ωB97X-D3(BJ) predicts that gaseous GaMeF2 (name: difluoro(methyl)gallium) has a distance between the gallium and carbon atoms of 1.935 angstrom, a center–ligand internuclear distance R(Ga–F) of 1.752 angstrom, a θ_min(C–Ga–F) of 124 deg, a θ_max(C–Ga–F) of 125 deg and a θ_F-Ga-F of 110 deg.
ωB97M-V//ωB97X-D3(BJ) gives gaseous PhCF3 (name: trifluoromethylbenzene) a change in cation energy upon geometry optimization from the neutral structure of -0.18 eV.
optB88-vdW//r2SCAN+rVV10 gives MoO2Cl2 adsorbed on a full inhibitor layer of 1,2,4-triazole (bound by triazole → C2H2N3* + ½ H2; 5.6 per nm²) on pristine (100) surface of TiN (1.78 nm² supercell) (remark: not checked against measurements) an E_ads of the molecule (negative = bound) of -1.00 eV.
B2GP-PLYP-D3(BJ)//ωB97X-D3(BJ) gives the gas-phase dissociative electron attachment e⁻ + RhCp(NH3) → Rh(NH3) + Cp⁻ (remark: not checked against measurements) a thermodynamic threshold (T = 0 K) of 1.61 eV.